DFT results

compound, space group, method, result
Cu2O3Zr, P-1, r²SCAN, mass per unit volume 6.45 g/cm^3; decomposition energy ΔEd (compound minus competing phases) 99 meV per atom; cohesive energy 5.70 eV per atom; electronic density of states at the Fermi level N(EF) 0.15 per eV per atom
NiTiMoO6, Pbcn, r²SCAN, volume per atom 10.4 Å3/atom